Calculated properties

| Formula | Symmetry | System | Functional | Remark | Net magnetic moment [μB per atom] | observed |
|---|---|---|---|---|---|---|
| USbS | P4/nmm | - | PBEsol | - | 0.8 | - |
| Al₄Pt₂V | R3̄m | [11̄00] axis strained uniaxially by +2% | PBEsol | not the ground state | 0.0 | - |
| Al₄Cr₃ | I4/mmm | (001) plane strained biaxially by -2.4%, remaining dimensions unchanged | SCAN+rVV10 | - | 0.3 | - |
| Li14Mn2O9 | P-3 | +1% biaxial strain in the (0001) plane | HSE06 | - | 0.4 | - |
| Ni₂PdPt₂Fe₂ | C2/m | - | PBEsol | - | 1.2 | - |
| NiCo₄RhPt₂ | P4/mmm | - | LDA (VWN) | - | 1.1 | - |
| FeCo3Pd3 | Imm2 | at 12 GPa | LDA | - | 1.3 | - |
| Al₂Ag₂Co | R3m | collinear AFM, moments changing sign from one (112̄0) plane to the next | r2SCAN | - | 0.0 | - |
| orthorhombic CuSrO₂ | - | [010] axis strained uniaxially by -2% | PBEsol+SOC | - | 0.1 | - |
| FeRbCl₃ | Pm3̄m | - | revTPSS | - | 0.0 | - |
| fcc Co | - | [001] axis strained uniaxially by -2% | WC | - | 1.6 | unstrained Co (close-packed cubic, Fm-3m): saturation moment per atom 1.7 μB |
| Ga₂ZnCo₉ | P4/mmm | - | PBEsol+SOC | - | 1.0 | - |
| Co₄FeZr | F4̄3m | under biaxial strain of -3.6% in the (001) plane | HSE06 | - | 1.5 | - |
| FeIrScB₂ | I4̄m2 | - | LDA (VWN) | - | 0.3 | - |
| IrRbAsO₆ | P312 | - | PBEsol+SOC | - | 0.1 | - |
| VP₂S₆ | R3 | - | LDA | - | 0.1 | - |
| Ir₈Fe | I4/mmm | - | HSE06 | - | 0.2 | - |
| NiV₃N | Pm3̄m | constrained to the V₃PtN lattice | WC | - | 0.0 | - |
| LaIrCoO6 | P312 | at 8 GPa | GAM | - | 0.3 | - |
| Ru4CoAu4 | I4/mmm | - | LDA (VWN) | - | 0.3 | - |
| CrNb₂Ta₃C₆ | P3m1 | [11̄00] axis strained uniaxially by -1.5% | PBEsol | - | 0.1 | - |
| MnS | R3̄m | constrained to the MnSe lattice | LDA | - | 0.0 | - |
| VAlO₃ | C2/m | spiral order, spins rotating in 120° steps | LDA | - | 0.0 | - |
| B2 RhFe | Pm3̄m | - | PBEsol | doubtful: a reported test of magnetic order or of stability may not show what is said of it | 2.1 | saturation moment per atom 1.85 μB (CsCl-type, polycrystal, 52.0 at.% Rh; high-temperature ferromagnetic phase, extrapolated to 0 K, magnetization) |
| Pt₂FeTa | I4/mmm | parallel spin configuration | WC | - | 0.6 | - |
| FeY₂O₄ | I4/mmm | under 6 GPa | PBEsol | - | 0.4 | - |
| UYO₄ | P4/mmm | (001) plane strained biaxially by +2.4%, remaining dimensions unchanged | r2SCAN | - | 0.2 | - |
| IrCs₄S₄ | C2/m | [100] axis strained uniaxially by +3% | r2SCAN | not the ground state | 0.3 | - |
| double perovskite MoMnBa₂O₆ | - | - | vdW-DF-cx | - | 0.3 | - |
| ordered VS₀.₅Se₁.₅ | Pmn2₁ | - | r²SCAN+rVV10 | - | 0.4 | - |
| Cu₈Co₃ | C2/m | - | r2SCAN | - | 0.5 | - |
| α-Fe | - | (110) plane strained biaxially by +3%, remaining dimensions unchanged | LDA | - | 2.1 | unstrained Fe (Im-3m): saturation moment per atom 2.22 μB (bulk) |